{"formula": "La2SiO5", "sg": "C2/c", "xc": "r2SCAN+rVV10", "formation energy [eV per atom]": -3.62}
{"formula": "Li4Co3Ti3Sb2O16", "sg": "Cm", "xc": "r2SCAN+U+rVV10", "formation energy [eV per atom]": -2.26}
{"formula": "divanadium pentoxide", "sg": "P4/n", "xc": "DFT (r2SCAN)", "formation energy [eV per atom]": -2.48, "measured": "V2O5 (Pmmn): formation enthalpy -373 kcal/mol (298 K)"}
{"formula": "CrNi6Ga", "sg": "P4/mmm", "xc": "DFT (r2SCAN)", "formation energy [eV per atom]": -0.13}
{"formula": "h-yttrium indate", "xc": "DFT (r2SCAN)", "formation energy [eV per atom]": -2.86}
{"formula": "HgGa4P4Se", "sg": "R3m", "xc": "hybrid DFT (HSE06)", "formation energy [eV per atom]": -0.45}
{"formula": "Sc3P2Te", "sg": "P63/mmc", "xc": "DFT (r2SCAN)", "formation energy [eV per atom]": -1.65}
{"formula": "SrPdAs", "sg": "P63/mmc", "xc": "DFT (r2SCAN)", "formation energy [eV per atom]": -1.08}
{"formula": "chalcopyrite BeGeP2", "xc": "r2SCANh", "formation energy [eV per atom]": -0.35}
{"formula": "BaAgGe", "sg": "Imm2", "xc": "DFT (r2SCAN)", "formation energy [eV per atom]": -0.48}
{"formula": "Ge2Se3", "sg": "R-3m", "xc": "rev-vdW-DF2", "formation energy [eV per atom]": -0.20}
{"formula": "CaGe3Se4", "sg": "R3m", "xc": "HSEsol", "formation energy [eV per atom]": -0.70}